Simulation summary

compound	symmetry	system	expt.	method	remark	result
Pb2TiRuO6	I4/m	+1.6% uniaxial strain along [001]	-	PBEsol	-	electronic density of states near the Fermi level (within about 0.2 eV) 0.309 states/eV per atom; spin polarization near E_F -56.54 %; maximum site-projected spin moment 1.316 μ_B; E_strained − E_unstrained 1.810 meV/atom; uniaxial stress (tension positive) 3.204 GPa
YSc2GaN4	R-3m	-	-	r²SCAN	-	density 5.393 g cm⁻³; mean nearest-neighbour distance 2.253 Å; lattice constant a 3.230 Å; c 31.14 Å; average of the 6 shortest interatomic distances from the Ga site 2.202 Å
GeCrTe3	-	sheet	-	HSE06	-	ionization potential 5.20 eV
alpha-Si3N4	P31c	+3% biaxial strain in the (0001) plane	-	GFN1-xTB (tight binding)	doubtful	reciprocal of the direction-averaged inverse hole effective mass 2.592 m_e
AgCuPt	P3m1, #156	-	-	PBEsol	-	E_form -0.04 eV atom⁻¹
ordered CdS₀.₇₅Se₀.₂₅	Cm, #8	(001) biaxial strain, ε = -4.5%	-	PBE	-	maximum distance from S to its first-shell neighbors 2.572 Å; strain component in the direction normal to (001) 5.015 %
TaWSSe₃	P3m1, #156	-	-	r²SCAN	doubtful: it includes the strain energy of another functional's geometry	E_form -0.84 eV atom⁻¹
VReSe₂S₂	-	2D sheet, +1% in-plane uniaxial strain perpendicular to the shortest lattice vector	-	PBEsol	doubtful	conduction band minimum below the vacuum level 4.41 eV
GeSi15	Amm2	-0.8% biaxial strain in the (010) plane	-	GFN1-xTB (tight binding)	-	E_strained − E_unstrained 1.528 meV/atom; half-trace of the in-plane stress tensor (compression negative) -1.375 GPa
HfTeF₂	P4/mmm, #123	(001) biaxial strain, ε = -1%	-	PBEsol	-	lowest zone-centre optic mode frequency (negative when imaginary) -127.7 cm^-1
Zr₃Se₅S	-	2D sheet	-	revTPSS	-	effective mass of electrons 0.39 m_e
Bi2Se3	Pnma	-4.5% biaxial strain in the (010) plane	unstrained Bi2Se3 (R-3m): hole mass = 0.12 m_e	PBE+D3(BJ)	doubtful	reciprocal of the direction-averaged inverse hole effective mass 1.577 m_e